DFT results

cinnabar-type mercury(II) telluride / r2SCAN with spin–orbit coupling / r2SCAN gap with the coupling: 0.65 eV; vs expt.: HgTe (phase not stated): band gap 0.0 eV (zero-gap material)
La4AuGa3 (Pmm2) / DFT-r2SCAN / energy of formation: -0.70 eV/atom
BaIn2Sb (P4mm) / r2SCAN+rVV10 / colour CIELAB (L*): 76 / colour CIELAB (a*): -2 / colour CIELAB (b*): -5 / colour CIELAB (C*): 5
Ca4Ni2CuC5 (C2/m) / DFT-r2SCAN / colour CIELAB (L*): 62 / colour CIELAB (a*): -1 / colour CIELAB (b*): 2 / colour CIELAB (C*): 2
YSc4Hf (Amm2) / DFT-r2SCAN / elastic constant (C44): 28.7 GPa / elastic constant (C55): 37.6 GPa / elastic constant (C66): 34.0 GPa
Pd2InSn2 (Pmmn) / DFT-r2SCAN / colour CIELAB (L*): 85 / colour CIELAB (a*): 0.00 / colour CIELAB (b*): 2 / colour CIELAB (C*): 2
Y6SbP3S2 (C2/m) / DFT-r2SCAN / states at Fermi level with spin-orbit coupling: 0.28 per eV per atom
C8H8Br2Pt (P21/c) / r2SCAN+rVV10 / band centre from the valence band top (filled shells, Br 4p): -1.40 eV
RhPd2Sn2 (Cmc21) / DFT-r2SCAN / states at Fermi level with spin-orbit coupling: 0.43 per eV per atom
Zr2OsSi2 (P4/mbm) / DFT-r2SCAN / unscreened plasma energy of free electrons: 1.96 eV / least unscreened plasma energy over polarisations: 1.84 eV / lowest plasmon: 19.24 eV / sunlight absorbed by an opaque piece: 48 % / daylight through a 10 nm film: 21 % / width of hyperbolic range: 0.00 eV
Y3Ir2PdSn3 (P-62m) / DFT-r2SCAN (remark: metallic, and in good metals electrons carry most of the heat) / bulk over shear modulus: 2.33 / longitudinal sound speed: 4.38 km/s / transverse sound speed: 2.29 km/s / mean sound speed: 2.56 km/s / Debye temperature: 276 K / minimum lattice thermal conductivity: 0.65 W/(m K)
La4Mg3Co2 (P2/m) / DFT-r2SCAN / nearest neighbours (Co–Co): 2.38 Å / nearest neighbours (La–Co): 2.84 Å / nearest neighbours (Mg–Mg): 3.19 Å / nearest neighbours (Mg–Co): 3.21 Å